Calculations on Pt interstitial at the 90° Shockley partial dislocation in Si (Fd-3m, no. 227) (Burgers vector 1/6⟨112⟩, line along ⟨110⟩, glide plane (111), core structure: glide set, with the double-period reconstruction, one defect per 15.4 Å of line) with r2SCAN meta-GGA (remark: this method missed its lab check) yield a binding energy to the dislocation (positive = attractive) at a Fermi level 0.07 eV above the VBM of 1.23 eV and a binding energy to the dislocation (positive = attractive) at a Fermi level 0.59 eV above the VBM of 1.23 eV.

Calculations on Sb_As at the perfect screw dislocation in GaAs (F-43m, no. 216) (Burgers vector 1/2⟨110⟩, line along ⟨110⟩, core structure: glide set, reconstructed with a double period, one defect per 16.0 Å of line) with r2SCAN meta-GGA (remark: this method missed its lab check in Si) yield a binding energy to the dislocation (positive = attractive) at a Fermi level 0.14 eV above the VBM of 0.35 eV and a binding energy to the dislocation (positive = attractive) at a Fermi level 0.79 eV above the VBM of 0.35 eV.

Calculations on N_Si at the Si core of the basal-plane 90° Shockley partial dislocation in SiC (P6_3mc, no. 186) (4H polytype, Burgers vector 1/3⟨1-100⟩, line along ⟨11-20⟩, glide plane (0001), core structure: glide set, with the single-period reconstruction, one defect per 12.3 Å of line) with r2SCAN meta-GGA (remark: this method missed its lab check in Si; the clean core has a lower form, which was corrected for) yield a binding energy to the dislocation (positive = attractive) at a Fermi level 0.51 eV above the VBM of 2.92 eV and a binding energy to the dislocation (positive = attractive) at a Fermi level 2.07 eV above the VBM of 3.78 eV.

With HSE06 on r2SCAN geometries, we obtain for Te on P's site at the In core of the 90° Shockley partial in InP (F-43m) (Burgers vector 1/6⟨112⟩, line along ⟨110⟩, glide plane (111), core structure: glide set, with the double-period reconstruction, one defect per 16.7 Å of line) (remark: the same calculation in r2SCAN missed its lab check in Si; includes the potential of a charged line, which depends on the cell) a defect–dislocation interaction energy at defect charge q = +1, with attraction counted as positive of 0.56 eV.